The [001] step on the (110) surface of Ir (Fm-3m) (vicinal (430), 9.5 Å terraces, step height 1 ML, no reconstruction, Ir site with CN = 6 for r_cut = 3.25 Å) was studied in DFT-PBEsol, where its displacement u⊥ from the bulk lattice site (normal to the vicinal plane, positive outwards) equals -0.17 Å, its average bond length change relative to bulk equals -3.2 % and its occupied d-band center relative to the Fermi level equals -2.73 eV. the (10-11) LiNbO3 surface (R3c) (LiNbO3-type, slab thickness 16.9 Å, relaxation in 1×1 periodicity, corrugated cleavage interlocking by 0.60 Å, O outermost on each face, Nb lying 1.53 Å under the outermost atom of one face) was studied in DFT (r2SCAN) (remark: may depend on the slab's thickness; the slab may have begun to change phase, so it may depend on the thickness), where its z − z_bulk (z along the outward surface normal) equals -0.21 Å, its magnitude of the lateral shift from the unrelaxed bulk position equals 0.25 Å, its Bader effective charge Q equals 2.63 e and its d_min(Nb-O) equals 1.71 Å. Within DFT-PBEsol, the open step along [11-2] on the (111) surface of NiSi2 (fluorite structure, unreconstructed, terrace ending in a whole Si-Ni-Si layer, one layer high, from the vicinal (375) surface with terraces 9.5 Å wide, lowest-energy edge termination in PBEsol at midway chemical potentials, whose least coordinated atom is Si with 5 neighbours, with 1 more Si atom per period than the crystal and its terraces would have, for the Ni atom with 6 neighbours within 2.80 Å) is found to have a displacement u⊥ from the bulk lattice site (normal to the vicinal plane, positive outwards) of -0.16 Å, an average bond length change relative to bulk of -1.4 % and an occupied d-band center relative to the Fermi level of -2.89 eV. the (101) TaAl3 surface (I4/mmm) (D022, 1×1 relaxed slab of 17.5 Å, cleavage between layers separated by 0.87 Å, both surfaces terminated by Al, values for a single face, Al site lying 0.79 Å under the outermost atom) was studied in DFT (r2SCAN) (remark: r2SCAN probably overstates the clean faces' magnetism), where its z − z_bulk (z along the outward surface normal) equals 0.00 Å, its magnitude of the lateral shift from the unrelaxed bulk position equals 0.07 Å, its Bader effective charge Q equals 0.27 e, its closest Al–Al separation equals 2.729 Å and its on-site magnetic moment m equals 0.00 μ_B.